Calculations on LiYF4 [R-3m] with DFT-PBE yield a bulk modulus B0 of 50 GPa. When LiYF4 (I41/a) is measured, the bulk modulus is 81 GPa. With EAM (force field), we obtain for monoclinic PtCuAl2 [P2/m] (remark: doubtful: it relaxed to a cell whose proportions differ from the given one's by over 8%) a bulk modulus B0 of 144 GPa. With SevenNet-l3i5 (machine-learned potential), we obtain for trigonal Ag2PbGeO4 [P-3m1] a C44 of 9.16 GPa. With DFT-PBE, we obtain for GeZrO3 [Pm-3m] a ΔEf of -2.06 eV atom⁻¹. Calculations on hexagonal HfCrN2 [P-6m2] with PET-OMat-S (machine-learned potential) (remark: without LO-TO splitting) yield an ω_max(Γ) of 603 cm-1. Calculations on hexagonal VSSe [P6_3mc] with DFT-PBE yield a calculated energy band gap of 0.00 eV. Calculations on tetragonal Sr2ZrRuO6 [I4/m] (+3.6% strain along [100], no Poisson relaxation) with rev-vdW-DF2 yield a density of electronic states g(E) within roughly 0.2 eV on either side of the Fermi level of 0.277 states/eV per atom, a spin polarisation in the vicinity of the Fermi level of -92.92 % and a highest spin moment of any atom of 1.412 μB. Calculations on cubic Pb2AlTaO6 [Fm-3m] with PW91 yield an average electron effective mass of 0.27 m0.